Computed values

With DFT (r2SCAN), we obtain for the neutral Si vacancy (4-fold site) in Ca2TaIr4Si3 (P-4m2) (supercell of 30 atoms) a density of states within about 0.4 eV of the Fermi level of 0.411 states/eV per atom.
With optB86b-vdW, we obtain for HfZr2TaSe8 (C2/m) a density of states within about 0.4 eV of the Fermi level of 0.318 states/eV per atom.
With DFT (LDA), we obtain for Sn5HgSe6 (C2/m) a density of states within about 0.4 eV of the Fermi level of 0.270 states/eV per atom.
With DFT (r2SCAN), we obtain for La at the Lu position in LuPo (Fm-3m) (substituted fraction x = 1/16) a density of states within about 0.4 eV of the Fermi level of 0.678 states/eV per atom.